DFT results

Compound & Symmetry & Method & E_surf [J m⁻²] \\
\hline
Cu1 Sn2 Zr1 (001) surface & P4/nmm & r2SCAN & 1.1 \\